Simulation summary

| Compound | Case | Functional | Remark | Result |
|---|---|---|---|---|
| Si₂₈B₆P₄O₇₅ model of BPSG with three B and two P for every 14 Si | reaction P-O + H2 → P-H + H-O of one molecule with one P-O bond, at one 1.56 Å bond picked as typical, with the attacked P bonded to 4 O, and the leaving O to 1 P and 1 Si at an angle of 143° to the bond, in the product | r2SCAN+rVV10 | the glass is a bond-switching model | distance from the attacked P to the leaving O 2.84 Å; distance from the attacked P to the molecule's attacking H 1.38 Å; distance from the molecule's attacking H to the transferred H 3.64 Å; distance from the leaving O to the transferred H 0.99 Å |
| Si₃₂P₄O₇₄ model of phosphosilicate glass with one phosphorus atom per eight silicon atoms | reaction P-O + H2O → P-OH + H-O of one molecule with one P-O bond, at one 1.59 Å bond picked as typical, with the attacked P bonded to 4 O, and the leaving O to 2 P at an angle of 133° to the bond, in the product | r2SCAN+rVV10 | the glass is a bond-switching model | distance from the attacked P to the leaving O 3.17 Å; distance from the attacked P to the molecule's O 1.56 Å; distance from the molecule's O to the transferred H 2.59 Å; distance from the leaving O to the transferred H 0.98 Å |